| Crystal | Case | Functional | Remark | Result |
|---|---|---|---|---|
| OCH₃-terminated α-cristobalite SiO₂(101) (4.9 OCH₃/nm²) | surface C atom (bonded to 3 H, and to Cl of the adsorbate; 0.4 Å above the adsorbate-free surface's top heavy atom) beside reacted SiCl4 (split into Cl3Si (on O) and CH3Cl (with CH3 from the slab, with no bond to the surface)), coverage 0.61 × 10¹⁴ cm⁻² | r2SCAN ΔSCF on r2SCAN+rVV10 geometries | its lab check passed, but had no case like this; other products may be lower | core-level C 1s binding energy (from the vacuum level of the adsorbate-free surface, calibrated to one measured line) 290.58 eV |
| bare wurtzite ZnO(10-10) | C atom (in C9H21O3Ti; bonded to 3 H and C; C-C 1.51 Å; one of 4 alike) of the adsorbed product of the step Ti(OiPr)4 → Ti(OiPr)3* + OiPr*, coverage 0.75 per nm² | r2SCAN ΔSCF on r2SCAN+rVV10 geometries | its lab check passed, but had no case like this; the product may have lower forms | core-level C 1s binding energy (from the vacuum level of the adsorbate-free surface, calibrated to one measured line) 289.97 eV |
| clean TiN(100) | C atom (in CH3; bonded to 3 H, and to Ti of the surface) of the adsorbed product of the step AlMe2Cl → AlMeCl* + Me*, coverage 0.86 × 10¹⁴ cm⁻² | PBEsol ΔSCF on r2SCAN+rVV10 geometries | its lab check passed, but had no case like this; the program warned about the relaxation's electronic state; the product may have lower forms | core-level C 1s binding energy (from the Fermi level, calibrated to one measured line) 282.92 eV |
| hydroxylated (010) face of beta-Ga₂O₃ bearing 5.8 terminal and 5.8 bridging OH groups per square nanometer | C atom (in C2H6GaO; bonded to 3 H and O) of the adsorbed product of the step O-GaMe2* + N2O → O-GaMe(OMe)* + N2 (earlier: GaMe3 binds at O-H and loses Me as CH4), coverage 0.73 × 10¹⁴ cm⁻² | PBEsol ΔSCF on r2SCAN+rVV10 geometries | its lab check passed, but had no case like this; the product may have lower forms | core-level C 1s binding energy (from the vacuum level of the adsorbate-free surface, calibrated to one measured line) 291.21 eV |
| aminated m-HfO₂(001) surface with bridging NH₂ and bridging OH coverages of 3.8 and 3.8 nm⁻², respectively | C atom (in CO2; bonded to 2 O, and to N of the surface) of reacted CO2 (turned into CH2NO2 (with NH2 from the slab, on Hf)), coverage 0.95 × 10¹⁴ cm⁻² | r2SCAN ΔSCF on r2SCAN+rVV10 geometries | its lab check passed, but had no case like this; the surface is metastable, as it has a lower form; other products may be lower; less sure, as electrons probably drifted into a level that the hole pulls down | core-level C 1s binding energy (from the vacuum level of the adsorbate-free surface, calibrated to one measured line) 294.26 eV |
| β-Si3N4(0001) with 6.0 NH2 and 6.0 NH per nm² | C atom (in a molecule with no bond to the surface; bonded to 3 H and N; one of 8 alike) of intact adsorbed Ti(NMe2)4, coverage 0.67 per nm² | r2SCAN ΔSCF on r2SCAN+rVV10 geometries | its lab check passed, but had no case like this | core-level C 1s binding energy (from the vacuum level of the adsorbate-free surface, calibrated to one measured line) 289.91 eV |
| amorphous InGaZnO4 with 6.9 OH per nm² | C atom (in C6H16N2Zr; bonded to 2 H, N and C; one of 2 alike) of the adsorbed product of the step O-H* + O-Zr(NEtMe)3* → (O)2Zr(NEtMe)2* + HNEtMe (earlier: Zr(NEtMe)4 binds at O-H and loses NEtMe as HNEtMe), coverage 0.86 per nm² | PBEsol ΔSCF on r2SCAN+rVV10 geometries | its lab check passed, but had no case like this; one small patch, and a learned potential made the glass; the surface is metastable, as it has a lower form; the product may have lower forms | core-level C 1s binding energy (from the vacuum level of the adsorbate-free surface, calibrated to one measured line) 290.22 eV |
| Si(100)-(2×1), with one H on each dimer atom | C atom (in C6H14O3V; bonded to 3 H and C; one of 4 alike) of the adsorbed product of the step Si-H* + VO(OiPr)3 → Si-VO(OiPr)2* + iPrOH, coverage 0.85 per nm² | r2SCAN ΔSCF on r2SCAN+rVV10 geometries | its lab check passed, but had no case like this; the product may have lower forms | core-level C 1s binding energy (from the vacuum level of the adsorbate-free surface, calibrated to one measured line) 289.75 eV |
| bare Ru(0001) surface | C atom (bonded to H and 2 C, and to Ru of the surface; C-C 1.43 to 1.46 Å, C-surface Ru 2.22 Å) of intact adsorbed Ru(acac)3, coverage 0.63 × 10¹⁴ cm⁻² | RPBE ΔSCF on r2SCAN+rVV10 geometries | its lab check passed, but had no case like this; partly dissociated, with a bond stretched by over 18% | core-level C 1s binding energy (from the Fermi level, calibrated to one measured line) 284.02 eV |
| hydroxylated α-Al2O3(0001), with 15.3 bridging OH per nm² | C atom (in C7H11NZr; bonded to H, 2 C and Zr; one of 5 alike) of the adsorbed product of the step O-H* + O-Zr(C5H5)(NMe2)2* → (O)2Zr(C5H5)(NMe2)* + HNMe2 (earlier: ZrCp(NMe2)3 binds at O-H and loses NMe2 as HNMe2), coverage 0.73 per nm² | r2SCAN ΔSCF on r2SCAN+rVV10 geometries | its lab check passed, but had no case like this; the product may have lower forms | core-level C 1s binding energy (from the vacuum level of the adsorbate-free surface, calibrated to one measured line) 288.46 eV |
| bare monoclinic-phase ZrO₂ (-111) substrate | C atom (in C2F3O2; bonded to 3 F and C) of reacted CF3COOH (split into C2F3O2 (on Zr) and H (on O)), coverage 0.75 × 10¹⁴ cm⁻² | PBEsol ΔSCF on r2SCAN+rVV10 geometries | its lab check passed, but had no case like this; other products may be lower | core-level C 1s binding energy (from the vacuum level of the adsorbate-free surface, calibrated to one measured line) 297.12 eV |
| bare Cu(111) surface | C atom (bonded to 3 H and N; one of 8 alike) of intact adsorbed Zr(NMe2)4, coverage 0.67 × 10¹⁴ cm⁻² | r2SCAN ΔSCF on r2SCAN+rVV10 geometries | its lab check passed, but had no case like this | core-level C 1s binding energy (from the Fermi level, calibrated to one measured line) 285.56 eV |
| bare Mo(110) surface | C atom (bonded to 3 H and C; C-C 1.52 Å) of intact adsorbed Hf(OEt)4, coverage 0.65 × 10¹⁴ cm⁻² | PBEsol ΔSCF on r2SCAN+rVV10 geometries | its lab check passed, but had no case like this; a charge-transfer final state, so the main line may lie higher | core-level C 1s binding energy (from the Fermi level, calibrated to one measured line) 284.83 eV |
| bare (101) surface of anatase TiO₂ | C atom (in C2H6N; bonded to 3 H and N; one of 2 alike) of the adsorbed product of the step Ta(NMe2)5 → Ta(NMe2)4* + NMe2*, coverage 0.86 × 10¹⁴ cm⁻² | r2SCAN ΔSCF on r2SCAN+rVV10 geometries | its lab check passed, but had no case like this; the product may have lower forms | core-level C 1s binding energy (from the vacuum level of the adsorbate-free surface, calibrated to one measured line) 290.62 eV |